A neutral In vacancy (next to 3 Gd and 6 Mg) in Gd1 In1 Mg1 [P-62m, hexagonal] (27-atom cell, from the pure elements) was studied in DFT-PBEsol, where its formation energy equals 2.24 eV. Within DFT-HSE06, a neutral Sr vacancy in Ga2 Rh2 Sr1 [I4/mmm, tetragonal] (25-atom cell, from the pure elements) (remark: doubtful: it includes the strain energy of another functional's geometry) is found to have a formation energy of 3.75 eV. Within DFT-r2SCAN, a neutral Sc vacancy in Bi1 Sc1 Zr1 [I4/mmm, tetragonal] (30-atom cell, from the pure elements) is found to have a formation energy of 1.60 eV. A neutral Pt-on-Zn antisite (next to 8 La) in La6 Pt1 Zn5 [C2/m, monoclinic] (36-atom cell, from the pure elements) was studied in PET-MAD-S 1.6 (machine-learned potential), where its formation energy equals -1.82 eV.